Calculated properties

Calculations on zinc-blende CdS (F-43m) (-1.5% biaxial strain in the (001) plane) with PET-OMat-S (machine-learned potential) yield a strain energy of 1.953 meV per atom and an average of the two in-plane principal stresses (tension taken as positive) of -0.786 GPa.